PtZnAl2 (Cmcm)
functional: r2SCAN
bandwidth of hyperbolic dispersion: 0.00 eV
average interband ε₂ between 800 and 2500 nm: 27

Y2RhCu2 (C2/m)
functional: r2SCAN
bandwidth of hyperbolic dispersion: 0.00 eV
average interband ε₂ between 800 and 2500 nm: 37

La2MnZnC (P4/mmm)
functional: r2SCAN
bandwidth of hyperbolic dispersion: 0.00 eV
average interband ε₂ between 800 and 2500 nm: 33

C14 PrOs2
functional: r2SCAN
bandwidth of hyperbolic dispersion: 0.00 eV
average interband ε₂ between 800 and 2500 nm: 54

LaSn2Bi2 (Cmcm)
functional: r2SCAN+rVV10
bandwidth of hyperbolic dispersion: 0.00 eV
average interband ε₂ between 800 and 2500 nm: 62

CaMgPt2Al (I-4m2)
functional: r2SCAN
bandwidth of hyperbolic dispersion: 0.00 eV
average interband ε₂ between 800 and 2500 nm: 28

HfZrCSb (P-6m2)
functional: r2SCAN
bandwidth of hyperbolic dispersion: 0.00 eV
average interband ε₂ between 800 and 2500 nm: 28

YZrRh (Pmmn)
functional: r2SCAN
bandwidth of hyperbolic dispersion: 0.00 eV
average interband ε₂ between 800 and 2500 nm: 35

MgAg2 (I4/mmm)
functional: r2SCAN
bandwidth of hyperbolic dispersion: 0.00 eV
average interband ε₂ between 800 and 2500 nm: 18

PtO(PO4) (C2/c)
functional: r2SCAN
bandwidth of hyperbolic dispersion: 0.26 eV
average interband ε₂ between 800 and 2500 nm: 5.7

AgGaAl2 (C2/c)
functional: r2SCAN
bandwidth of hyperbolic dispersion: 0.00 eV
average interband ε₂ between 800 and 2500 nm: 63

Ca2NiPt3Ge4 (P-4m2)
functional: r2SCAN
bandwidth of hyperbolic dispersion: 0.00 eV
average interband ε₂ between 800 and 2500 nm: 42

Bi3Te (Pmm2)
functional: r2SCAN+rVV10
bandwidth of hyperbolic dispersion: 0.00 eV
average interband ε₂ between 800 and 2500 nm: 73

Ti6GeSb2 (P-62m)
functional: r2SCAN
bandwidth of hyperbolic dispersion: 0.00 eV
average interband ε₂ between 800 and 2500 nm: 43

Ni5B2P (I4/mcm)
functional: r2SCAN
bandwidth of hyperbolic dispersion: 0.00 eV
average interband ε₂ between 800 and 2500 nm: 35

K2RhBr2Cl4 (I4/mmm)
functional: r2SCAN+rVV10
bandwidth of hyperbolic dispersion: 0.00 eV
average interband ε₂ between 800 and 2500 nm: 0.45